{"compound": "product complex of the gas-phase abstraction Pt(acac)2 + OH → Pt(CH3C(O)CHC(CH2)O)(acac) + H2O", "system": "doublet; acac: acetylacetonate", "method": "ωB97M-V//ωB97X-D3(BJ)", "remark": "not checked against measurements", "H − H(separated reactants) at 298 K [kJ mol⁻¹]": -120.0}
{"compound": "amorphous Ga-Zn mixed oxide with a molar Ga-to-Zn ratio of 1:2", "system": "O atom (neighbours Zn at 1.89 Å (which has 3 O), Ga at 1.93 Å (4 O), Zn at 2.02 Å (4 O), Zn at 2.31 Å (5 O); 2.36 Å from the defect) at an O vacancy (charge +1; the missing O was bonded to 1 Ga and 2 Zn; nearest metals Ga at 1.8 Å, Zn at 2.1 Å, Zn at 2.3 Å, Zn at 3.2 Å and Ga at 3.4 Å)", "method": "HSE06 on r2SCAN geometries", "remark": "a learned potential made the glass; it may ionize in a larger cell; this form is never the stable one in HSE06", "s-orbital spin population in the atom's PAW sphere [electrons]": 0.014, "p-electron spin moment of the atom within its PAW sphere [electrons]": 0.052}
{"compound": "clean α-Al2O3(0001) slab", "system": "surface Al atom (bonded to 3 O, and to C of the adsorbate; 0.7 Å above the adsorbate-free surface's top heavy atom) beside reacted SiMe3(OH) (split into C2H7OSi (on Al and O) and CH3 (on Al)), coverage 0.73 per nm²", "method": "r2SCAN ΔSCF on r2SCAN+rVV10 geometries", "remark": "its lab check passed, but had no case like this; its calibration, in a metal, may not carry over; other products may be lower", "binding energy E_b of the aluminum 2p3/2 level with respect to the vacuum level of the surface without adsorbates (calibrated to one measured line) [eV]": 78.00}
{"compound": "additional copper atom in an amorphous SiOCN matrix containing 11% hydrogen", "system": "Fermi level at mid-gap", "method": "r2SCAN+rVV10 on r2SCAN geometries", "remark": "not checked against measurements; the glass is a bond-switching model", "lowest-energy charge state [e]": 0.00}